SnNd₃N (Pm3̄m) by PBEsol → formation energy -1.09 eV/atom
GaCo₂Ru (Fm3̄m), on the lattice of FeCo2Ga by r2SCAN → avg. NN distance rNN 2.456 Å, mean Ru-site bond distance (CN = 8) 2.456 Å
GaCd₂CuS₄ (I4̄) by LDA (remark: without LO-TO splitting) → ω_max(Γ) 355 cm-1
PdBaP (P6₃/mmc) by WC → formation energy -1.05 eV/atom